[PET-OMAD-S (machine-learned potential)] HfPt₂NiSi₄ (space group No. 6), Ag_Pt (9-fold site), 1 in every 8 substituted: substitution energy E_sub = 1.84 eV
[HSE06] Nb2VCN2 (space group Pm), O substituting for C (site 1 of 2), 1 in 4: substitution energy E_sub = -4.37 eV
[r2SCAN] SrPSe₃ (space group No. 14), Te_Se (site 2 of 3), 1 in every 24 substituted: substitution energy E_sub = 0.65 eV
[r2SCAN] Nb₃Au₂ (space group No. 139), Mo_Au, 1 in every 10 substituted: substitution energy E_sub = 1.47 eV
[PET-OMat-S (machine-learned potential)] V₂Ru₃Fe₃ (space group No. 160), Cr_V (14-fold site), 1 in every 8 substituted: substitution energy E_sub = 0.86 eV
[HSE06] YRhH6 (space group R-3m), Hf substituting for Y, 1 in 8 (remark: doubtful: it includes the strain energy of another functional's geometry): substitution energy E_sub = 3.33 eV
[PBEsol] FeIr4 (space group C2/m), Cu substituting for Fe, 1 in 6: substitution energy E_sub = 0.59 eV
[PBEsol] Zr₂FeAl₃ (space group No. 166), Hf_Zr, 1 in every 8 substituted: substitution energy E_sub = 0.12 eV
[MACE-MPA-0 (machine-learned potential)] Zr₃Au₂In (space group No. 123), Ti_Zr (next to 4 Au, 4 In and 4 Zr), 1 in every 12 substituted: substitution energy E_sub = 0.37 eV
[PBEsol] Zr₆FeSb₂ (space group No. 157), Ta_Zr (14-fold site), 1 in every 18 substituted: substitution energy E_sub = 0.44 eV
[SevenNet-0 (machine-learned potential)] HfNb₆MoN₈ (space group No. 25), Ta_Nb (site 3 of 6), 1 in every 12 substituted: substitution energy E_sub = -0.36 eV
[PBEsol] Zr₅BN₄ (space group No. 87), Ti_Zr (next to 1 B and 5 N), 1 in every 15 substituted: substitution energy E_sub = 0.50 eV